Within PBE, TiMoSi2 (Pmm2) is found to have a DOS near EF (about ±0.2 eV) of 0.471 states/eV per atom and a Fermi-surface average of vF of 5.105 10⁵ m/s.
Within HSE06, GeSiO4 (Pmmm) is found to have a calculated electronic band gap of 5.1 eV.